amorphous gallium-germanium-antimony-tellurium (30 at.% Ga, 20 at.% Ge, 20 at.% Sb and 30 at.% Te) by r2SCAN with HSE06's shift (remark: a learned potential made the glass; this method failed a lab check: Tauc gap, between like materials) → calculated optical gap E_opt from Tauc extrapolation 0.469 eV
amorphous Fe–Zr–P (63 at.% Fe, 20 at.% Zr and 17 at.% P) by DFT-r2SCAN (remark: a learned potential made the glass) → mass density ρ_m 6.945 g/cc, per-atom formation energy -0.272 eV per atom
amorphous AlTiTaOx (Al:Ti:Ta = 82:13:5) by DFT-r2SCAN (remark: a learned potential made the glass) → ε_s 11.2
amorphous Ga–Ge–Te (6 at.% Ga, 50 at.% Ge and 44 at.% Te) by r2SCAN with HSE06's shift (remark: a learned potential made the glass; this method failed a lab check: Tauc gap, between like materials) → calculated optical gap E_opt from Tauc extrapolation 0.449 eV
amorphous tin zinc indium oxide (Sn0.45Zn0.35In0.2O1.55) by r2SCAN+rVV10 (remark: a learned potential made the glass) → mass density ρ_m 6.448 g/cc, Young's modulus of elasticity 121 GPa, mean number of nearest neighbours around a cation 5.34, average distance between bonded atoms 2.070 Å, per-atom formation energy -1.72 eV per atom
amorphous Sn0.46Mg0.28Zn0.14In0.12Ox by DFT-r2SCAN (remark: a learned potential made the glass) → ε_s 13.9
amorphous Fe–P–C (74 at.% Fe, 19 at.% P and 7 at.% C) by DFT-r2SCAN (remark: a learned potential made the glass) → mass density ρ_m 6.957 g/cc, mean coordination number ⟨r⟩ 11.7, average distance between bonded atoms 2.519 Å, per-atom formation energy -0.0245 eV per atom
amorphous Si-B-O-N (cation ratio Si:B = 53:47, N/(N+O) = 0.25) by r2SCAN+rVV10 (remark: a learned potential made the glass) → mass density ρ_m 2.215 g/cc, Young's modulus of elasticity 75.8 GPa, mean number of nearest neighbours around a cation 3.48, average distance between bonded atoms 1.552 Å, per-atom formation energy -2.25 eV per atom
amorphous TaHfOx (Ta:Hf = 91:9) by r2SCAN with HSE06's shift (remark: a learned potential made the glass) → calculated optical gap E_opt from Tauc extrapolation 4.67 eV, refractive index at 633 nm 2.129
amorphous Si0.5P0.28Al0.22Ox by r2SCAN+rVV10 (remark: a learned potential made the glass) → mass density ρ_m 2.274 g/cc, Young's modulus of elasticity 59.2 GPa, mean number of nearest neighbours around a cation 4.04, average distance between bonded atoms 1.625 Å, per-atom formation energy -2.82 eV per atom
amorphous Ge–Te–Se (44 at.% Ge, 17 at.% Te and 39 at.% Se) by DFT-r2SCAN (remark: a learned potential made the glass) → ε_s 19.4
amorphous Si0.59B0.21Al0.15Na0.05Ox by DFT-r2SCAN (remark: a learned potential made the glass) → ε_s 4.31